Calculated properties

rev-vdW-DF2 gives SnGeSeTe (space group #6) (under uniaxial strain of -0.8% in the [010] direction) a longest Te–X distance (X = first-shell neighbor) of 3.503 Å and an avg. transverse strain ε$_{T}$ of 0.302 %.